Ni4ZnO5 [C2/m] | r²SCAN (remark: not the ground state) | average volume per atom 9.3 Å^3/atom
Ca3InNSb2 [Immm] | HSE06 | DOS near EF (about ±0.4 eV) 0.075 states/eV per atom
Sr3RhN3(0001) surface [P6_3/m], 13.1 Å thick | CHGNet 0.3.0 (machine-learned potential) | surface energy 0.24 J m⁻²
Pb2CdSeTe2 [Imm2] | HSE06 (remark: doubtful: it includes the strain energy of another functional's geometry) | formation energy from the elements -0.47 eV atom⁻¹
CsMnBr3 [P63/mmc], (10-10) surface, 19.6 Å film | r²SCAN+rVV10 (remark: not the ground state; doubtful: it includes the strain energy of another functional's geometry) | surface energy 0.17 J m⁻²
CaPdBi, (110) film, thickness ~7 Å, La replacing the outermost Ca atoms | LDA | calculated bandgap 0.00 eV
CaZnSbH(11-20) surface [R3m], 4.3 Å thick | mBEEF (remark: doubtful: it includes the strain energy of another functional's geometry) | surface energy 0.45 J m⁻²
CsMo3S3(0001) surface [P6_3/m], 8.8 Å thick | GGA-PBEsol | CBM depth below vacuum 4.04 eV
D019 Fe3Sn [P63/mmc], Cd substituting for Fe, 1 in 18 | GGA-PBEsol | energy of substitution 1.50 eV
URh2B2C [Fmmm] | PET-OMat-S (machine-learned potential) | G_VRH 63.30 GPa | E_VRH 172.8 GPa | Poisson's ratio νH in the Hill approximation 0.365 | vL (polycrystal) 5.266 km s⁻¹ | S-wave velocity of the polycrystalline material 2.426 km s⁻¹ | elastic-constant Debye temperature TD 352.7 K
Au3Cu5Sn8 [P-3m1], neutral Cu-on-Au antisite defect (Cu_Au) (site 1 of 2), 48 atoms per supercell | SG4 | DOS near EF (about ±0.4 eV) 0.350 states/eV per atom
YZrBi [I4/mmm] | SevenNet-0 (machine-learned potential) (remark: without LO-TO splitting) | highest Γ-point phonon frequency 149 cm-1